Computed values

* hexagonal close-packed Ti, zinc–vacancy defect pair (Zn_Ti–V_Ti), in the lowest form on its migration path: DFT-r2SCAN solute local moment 0.0 Bohr magnetons, defect-induced change in total magnetic moment 0.8 Bohr magnetons
* fcc Au, cobalt–vacancy defect pair (Co_Au–V_Au), in the lowest form on its migration path: DFT-r2SCAN solute local moment 2.1 Bohr magnetons, defect-induced change in total magnetic moment 2.1 Bohr magnetons
* Ag (Fm-3m), Nb on Ag's site: DFT-PBEsol solute local moment 0.0 Bohr magnetons, defect-induced change in total magnetic moment 0.0 Bohr magnetons
* bcc Fe, tin at a substitutional site: DFT-PBEsol solute local moment 0.0 Bohr magnetons, defect-induced change in total magnetic moment -3.3 Bohr magnetons
* hcp Co (#194), cadmium at a substitutional site: DFT-PBEsol solute local moment 0.0 Bohr magnetons, defect-induced change in total magnetic moment -2.5 Bohr magnetons
* fcc Ni, yttrium at a substitutional site: DFT-PBEsol solute local moment -0.1 Bohr magnetons, defect-induced change in total magnetic moment -3.6 Bohr magnetons
* WC-type TaN, oxygen–vacancy defect pair (O_N–V_N), in the lowest form on its migration path: RPBE (remark: not checked against measurements) solute local moment 0.0 Bohr magnetons, defect-induced change in total magnetic moment 1.2 Bohr magnetons
* hcp Ru, manganese at a substitutional site: DFT-r2SCAN solute local moment 3.1 Bohr magnetons, defect-induced change in total magnetic moment 1.8 Bohr magnetons
* cubic Nb (#229), cobalt at a substitutional site: DFT-r2SCAN solute local moment 1.4 Bohr magnetons, defect-induced change in total magnetic moment 0.3 Bohr magnetons
* MnP-type NiSi (#62), chromium–vacancy defect pair (Cr_Ni–V_Ni), in the lowest form on its migration path: DFT-r2SCAN (remark: not checked against measurements) solute local moment 1.9 Bohr magnetons, defect-induced change in total magnetic moment 2.1 Bohr magnetons
* fcc Al, chromium at a substitutional site: DFT-r2SCAN solute local moment 3.0 Bohr magnetons, defect-induced change in total magnetic moment 3.2 Bohr magnetons
* body-centered cubic Mo, iron at a substitutional site: DFT-PBEsol solute local moment 2.3 Bohr magnetons, defect-induced change in total magnetic moment 2.7 Bohr magnetons
* cubic Rh (#225), nickel at a substitutional site: DFT-r2SCAN solute local moment 0.9 Bohr magnetons, defect-induced change in total magnetic moment 2.5 Bohr magnetons
* fcc Cu, cobalt at a substitutional site: RPBE solute local moment 1.5 Bohr magnetons, defect-induced change in total magnetic moment 1.4 Bohr magnetons
* fcc Pt, manganese at a substitutional site: RPBE solute local moment 3.8 Bohr magnetons, defect-induced change in total magnetic moment 5.0 Bohr magnetons